crystal; space group; system; functional; remark; result
InGaZnO4 (indium gallium zinc oxide); P2/m, no. 10; P atom occupying an O lattice site, row-type Ga/Zn arrangement, net charge: -1, defect symmetry: Cs; RPBE at r2SCAN's lattice; the structure may be metastable in r2SCAN; P–Zn bond length at the defect 2.156 Å
amorphous SiO2 film surface with an areal OH density of 4.1/nm²; -; "MoCl5 adsorbed on a full inhibitor layer of benzotriazole (bound by benzotriazole + OH* → C6H4N3* + H2O; 2.1 per nm²), less one molecule per cell,, 1.45 nm² surface unit cell"; rev-vdW-DF2//r2SCAN+rVV10; "not checked against measurements; one patch of a glass that a learned potential made; the reference layer relaxed to a lower form; the slab has a lower form"; adsorption energy of the intact molecule, negative when bound -0.84 eV